First-principles data

DFT (r2SCAN) run on Ni₁₁Ir (space group P-62m) finished: ρ_calc = 10.60 g/cm3, avg. NN distance r_NN = 2.475 angstrom, lattice constant a = 4.307 angstrom, length of lattice vector c = 8.173 angstrom, mean distance between the nickel site and the 12 closest atoms = 2.491 angstrom
vdW-DF2 run on Ni₅Mn₂Si (space group Pbam) (remark: doubtful: it includes the strain energy of another functional's geometry) finished: ΔE_f = -0.11 eV/atom
hybrid DFT (HSE06) run on SnFeMnV (space group F-43m) (remark: doubtful: it includes the strain energy of another functional's geometry) finished: ΔE_f = 0.56 eV/atom
DFT (PBEsol) run on Na2SrMnP2O8 (space group P-3m1) finished: magnetic moment = 0.36 μB/atom
r²SCAN0 run on Pb₃Te₂Br₂ (space group C2/m), +1.5% biaxial strain in the (001) plane finished: absorption edge at α = 10 μm⁻¹ = 2.943 eV, reflectance at 589 nm = 26.86 %, real refractive index (589 nm) = 3.152, optical extinction coefficient at a wavelength of 589 nm = 0.000, real refractive index (193 nm) = 0.971, optical extinction coefficient at a wavelength of 193 nm = 1.883
hybrid DFT (HSE06) run on BiAlMg₂O₆ (space group R3) (remark: doubtful) finished: directionally averaged hole effective mass (harmonic mean) = 1.881 m_e
DFT (r2SCAN) run on Zn₄Cu₃Mn (space group P4/mmm), +1.5% biaxial strain in the (100) plane, other dimensions held finished: magnetic moment = 0.48 μB/atom
DFT (PBEsol) run on SrCaIrPtSn4 (space group Amm2), -0.5% biaxial strain in the (001) plane finished: cell volume per atom = 22.9 Å³ per atom
WC run on Au₂Nb (space group P6/mmm), +2% biaxial strain in the (0001) plane (remark: doubtful) finished: ⟨v_F⟩ = 5.336 10⁵ m/s
DFT (r2SCAN) run on Al₃Co₂Fe₃ (space group R3m), at 12 GPa (remark: doubtful) finished: DOS near E_F (about ±0.2 eV) = 0.493 states/eV per atom, spin polarization near the Fermi level = -0.03 %, largest atomic spin magnetic moment = 2.665 Bohr magnetons
DFT (PBEsol) run on DyHO₂ (space group P2₁/m) finished: cell volume per atom = 10.8 Å³ per atom
evGW0@PBEsol run on Bi2Si3O9 (space group P63/m), at 4 GPa finished: theoretical E_gap = 5.56 eV
DFT (PBEsol) run on MgBa₂S₃ (space group P-3m1) finished: ΔE_f = -1.82 eV/atom
DFT (PBEsol) run on CrNaCs₂F₆ (space group Fm-3m) finished: polycrystalline shear modulus in the Voigt-Reuss-Hill approximation = 20.24 GPa, Young's modulus E in the Hill approximation = 52.16 GPa, elastic constant C11 = 60.54 GPa, elastic constant C12 = 31.41 GPa, elastic constant C44 = 25.23 GPa, largest atomic spin magnetic moment = 2.506 Bohr magnetons
MACE-MPA-0 (machine-learned potential) run on SnInAuTe₄ (space group I-4) (remark: without LO-TO splitting) finished: ω_max(Γ) = 166 cm-1
DFT (PBEsol) run on PbZrBa₂O₆ (space group C2/m) finished: cell volume per atom = 15.0 Å³ per atom
DFT (PBEsol) run on Ga₆P₄SbAs (space group C222) finished: theoretical lowest direct bandgap = 0.732 eV
DFT (PBEsol) run on B2 FeCo, +1.6% uniaxial strain along [001] finished: ρ_calc = 8.658 g/cm3, avg. NN distance r_NN = 2.427 angstrom, shortest Co–neighbor distance in the first coordination shell = 2.427 angstrom, longest Co bond length in the first coordination shell = 2.427 angstrom, average transverse strain = -0.620 %; vs observed: unstrained FeCo (wairauite, Pm-3m): density = 8.23 g/cm³ (calculated from X-ray cell)
mBEEF run on Ti2TaV3C4 (space group P-3m1), at 4 GPa finished: DOS near E_F (about ±0.2 eV) = 0.452 states/eV per atom, spin polarization near the Fermi level = 20.17 %, largest atomic spin magnetic moment = 1.090 Bohr magnetons
PET-OMat-S (machine-learned potential) run on Zn₂Ni₄IrCoC₂ (space group I4/mmm) finished: incompressibility = 207 GPa
DFT (r2SCAN) run on Ga₂Co₄MnV (space group R-3m), +3% biaxial strain in the (0001) plane finished: out-of-plane strain normal to (0001) = -1.490 %
rVV10 run on C₁₁H₂₄Cl₆In₂Te₂ (space group P-1) (remark: without LO-TO splitting) finished: ω_max(Γ) = 3057 cm-1
DFT (PBEsol) run on Pb₈PtCo (space group C222) finished: cell volume per atom = 25.8 Å³ per atom
BLYP run on Hf₂In₂O₇ (space group C2/m), on the lattice of Ga2Hf2O7 finished: theoretical lowest direct bandgap = 1.930 eV
DFT (PBEsol) run on Na2Li2TiS2O2 (space group C2/m) finished: ΔE_f = -1.69 eV/atom
HISS run on Pd5Ag2Cu2Sn3 (space group Imm2), +2.4% uniaxial strain along [001], other dimensions held finished: DOS near E_F (about ±0.4 eV) = 0.274 states/eV per atom
DFT (r2SCAN) run on CoIn8 (space group P-62m), +0.75% biaxial strain in the (0001) plane finished: out-of-plane strain normal to (0001) = -1.135 %
DD-PBE0 run on CsKS (space group Pnma), on the lattice of RbKS finished: theoretical lowest direct bandgap = 4.456 eV
PET-MAD-S 1.6 (machine-learned potential) run on AlGaZn₂ (space group C2/m) finished: incompressibility = 69 GPa
Stillinger-Weber (force field) run on Cd₃Hg₂SSe₄ (space group R3m) finished: incompressibility = 55 GPa
r²SCAN+D3(BJ) run on C₆Al₂Cl₁₀N₂Se₄ (space group P-1) finished: cell volume per atom = 23.2 Å³ per atom
revTPSS run on TcUC₂ (space group Pnma) finished: theoretical E_gap = 0.00 eV